Benchmark for Ga2GeO5 (Pnnm)

Density
- calculated, r2SCAN+rVV10: 4.98 g/cm³
- calculated, HSE06: 4.92 g/cm³
- calculated, r2SCANh: 4.98 g/cm³
- calculated, r2SCAN: 4.94 g/cm³
- calculated, derived from the RPA on the volume (on r2SCAN's orbitals): 4.95 g/cm³
- calculated, r2SCAN+U: 4.94 g/cm³
- expt.: 4.98 g/cm³